DFT results

antipolar Pbca-ZrO₂ with 6.25% of the host cations replaced by bismuth and 1.56% of the oxygen sites left vacant to compensate, zero stress, one Zr₃₀Bi₂O₆₃ special quasirandom structure (SQS) by HSE06 on r2SCAN+rVV10 geometries (remark: not checked against measurements) => ΔE_HOMO relative to the polar Pca2_1 phase, aligned at the anions 0.03 eV, CBM position referenced to the CBM of the polar Pca21 phase, using anion alignment -0.03 eV
Au₂HfAl [Fm3̄m], at the r2SCAN equilibrium geometry by PBEsol + Boltzmann transport with a constant mean free path (remark: not checked against measurements; the lattice has imaginary phonons at 295 K in one or more functionals) => transverse orbital magnetoresistance Δρ/ρ at Bλ = 100 T nm (averaged over three axes) 0.51 %, transverse orbital magnetoresistance Δρ/ρ at Bλ = 1000 T nm (averaged over three axes) 8.0 %, orbital magnetoresistance with field parallel to current (average of three axes, B times mean free path = 100 T nm) 0.31 %, orbital magnetoresistance with field parallel to current (average of three axes, B times mean free path = 1000 T nm) 6.2 %
β-silicon nitride, Se dopant on a N site (Se(N)), global-minimum configuration found for each charge state by hybrid DFT (HSE06) (remark: a doubtful state; its two charges lie on unlike sites or axes; not checked against measurements) => E(1−/1+) - E_VBM 3.84 eV, dε(+1/-1)/dP, referenced to the VBM 4 meV/GPa, pressure coefficient of the (+1/-1) transition level relative to the conduction band, as depth below the CBM 9 meV/GPa
hole-induced peroxide defect (self-trapped holes, net charge +2) in amorphous In-Ga-Zn oxide of atomic ratio In:Ga:Zn = 2:1:1, localized within a few Å of an O site at the valence band maximum, originally coordinated by Zn, Ga and In at 1.90, 1.97 and 2.05 Å, respectively by HISS (remark: a learned potential made the glass; not checked against measurements, and a related check on crystals missed; a single hole may be bound too weakly; one site in one model) => effective U of the defect -0.76 eV
Cu(111) (clean surface), N atom (bonded to 2 C and Si; one of 3 alike) of intact adsorbed SiH(NMe2)3, at a coverage of 1.14/nm² by r2SCAN on r2SCAN+rVV10 geometries => initial-state Bader charge of N (no core hole) -1.57 e
dried amorphous SiO2, with strained, exposed Si and 1.4 free OH per nm², Al atom (in C2H6Al; bonded to 2 C, and to 2 O of the surface) of reacted AlMe3 (split into C2H6Al (on O) and CH3 (on Si)), coverage 0.69 per nm² by HSE06 ΔSCF on r2SCAN+rVV10 geometries (remark: its lab check passed, but had no case like this; one small patch, and a learned potential made the glass; the surface is metastable, as it has a lower form; its calibration, in a metal, may not carry over; other products may be lower) => binding energy E_b of the aluminum 2p3/2 level with respect to the vacuum level of the surface without adsorbates (calibrated to one measured line) 79.02 eV
splitting of chemisorbed CCHCHCHCHC into adsorbed CCHCHCCHC and a hydrogen adatom on Si-terminated C54-type TiSi₂(111) by harmonic transition-state theory on rev-vdW-DF2 (remark: this method missed its lab check on barriers; the surface itself rearranges; the barrier may be far too high, as the path may not begin at the reactant's lowest pose) => log10 of the forward rate constant in s⁻¹ at 200 °C 1.3, log10 of the forward rate constant in s⁻¹ at 300 °C 3.3, log10 of the forward rate constant in s⁻¹ at 400 °C 4.7, base-10 logarithm of the per-site reverse rate constant in s⁻¹ at 300 °C and unit coverages 1.2
AbA-BcB-stacked bilayer of Janus WSSe (Se-W-S, bottom to top) on MoSe₂, site letters run upward, cations lowercase and anions uppercase, layers constrained to equal in-plane lattice constants by DFT (LDA) (remark: not checked against measurements) => valence band edge E_v relative to the vacuum above the top surface -5.897 eV, energy of the conduction band bottom with the top-side vacuum level set to zero -4.777 eV
amorphous In-Ga-Zn-O (In:Ga:Zn = 1:3:2), O atom (bonded to 1 In and 2 Ga; 3.23 Å from the defect) at an O vacancy holding two H (charge +2; as one H on metal and a hydroxyl; the missing O was bonded to 2 Ga and 1 Zn; nearest metals Ga at 1.7 Å, Zn at 1.9 Å, Ga at 2.5 Å, Ga at 3.1 Å and In at 3.5 Å) by LAK on r2SCAN geometries (remark: such values missed their lab check; a learned potential made the glass) => ¹⁷O quadrupole coupling constant (C_Q) 4.41 MHz
gaseous IrBr(CO)2⁻, doublet, anion of: bromodicarbonyliridium by ωB97X-D3(BJ) => iridium–bromine distance 2.490 Å, central atom–ligand distance d(Ir–C) 1.831 Å, smallest Br–Ir–C valence angle 122 degrees, ∠(Br–Ir–C)_max 143 degrees, C–Ir–C angle 96 degrees
isolated Ca⁰–Tl⁰ atom pair, lowest electronic state found, classical scattering, repulsive part of the potential, vs. center-of-mass energy by scalar-relativistic r2SCAN (remark: not checked against measurements) => momentum transfer cross-section σ_mt at a collision energy of 100 eV 4.88 Å², momentum transfer cross-section σ_mt at a collision energy of 300 eV 2.95 Å², momentum transfer cross-section σ_mt at a collision energy of 1000 eV 1.59 Å², momentum transfer cross-section σ_mt at a collision energy of 3000 eV 0.832 Å²
a 5-layer stack of BN in Ab Bc Ca Ac Ba stacking, sites lettered from the bottom, anions in capitals by DFT (LDA) (remark: not checked against measurements; the LDA lacks long-range dispersion) => interlayer E_bind (per interface) 10.19 meV/Å^2
reaction 2 MoOF4(g) + 2 NH3(g) → Mo(s) + MoO2F2(g) + N2(g) + 6 HF(g) by r2SCAN+rVV10//rev-vdW-DF2 (remark: this method missed its lab check, putting depositions too far uphill) => reaction energy without zero-point or thermal corrections 4.25 eV, Gibbs reaction energy at 200 °C, all gases at 1 bar each 1.38 eV, Gibbs reaction energy at 300 °C, all gases at 1 bar each 0.83 eV, Gibbs reaction energy at 400 °C, all gases at 1 bar each 0.28 eV
isolated Na⁰–In⁰ atom pair, spin treatment: unrestricted, state: lowest found by scalar-relativistic r2SCAN => twice the total spin projection (2S_z) at 1.1 Å 2, twice the total spin projection (2S_z) at 1.2 Å 2, twice the total spin projection (2S_z) at 1.3 Å 2, twice the total spin projection (2S_z) at 1.4 Å 2, twice the total spin projection (2S_z) at 1.5 Å 2, twice the total spin projection (2S_z) at 1.6 Å 2
amorphous In-Ga-Zn-O (In:Ga:Zn = 5:1:3), O atom (bonded to 1 Ga and 3 Zn; 3.39 Å from the defect) at an O vacancy (charge +2; the missing O was bonded to 1 Ga and 2 Zn; nearest metals Zn at 2.4 Å, Zn at 2.5 Å, Ga at 2.7 Å, In at 2.9 Å and Ga at 3.4 Å) by LAK on r2SCAN geometries (remark: such values missed their lab check; a learned potential made the glass; the sign means little, as η is near 1) => ¹⁷O quadrupole coupling constant (C_Q) -1.69 MHz
amorphous HfO₂ with 6.7 OH/nm², reaction O-[C3H9Si]* + Hf(NMe2)4 → O-Hf(NMe2)3* + [C3H9Si]NMe2 (Hf(NMe2)4 = tetrakis(dimethylamido)hafnium) at a full inhibitor layer of (diethylamino)trimethylsilane (bound by SiMe3(NEt2) + H* → SiC3H9* + C4H11N; 2.5 per nm²), less one molecule per cell,, 1.19 nm² surface unit cell, gas-phase pressure of 10 Pa by transition-state theory on optB88-vdW//r2SCAN+rVV10 (remark: not checked against measurements; an unconfirmed saddle; one patch of a glass that a learned potential made; other bonds change too; with estimated vibrations) => log10 of the forward rate constant from the adsorbed state (s⁻¹) at 250 °C -7.5